{"formula": "SnGeSi14", "sg": "P-42m", "xc": "PET-MAD-S 1.6 (machine-learned potential)", "average volume per atom [Å³/atom]": 21.1}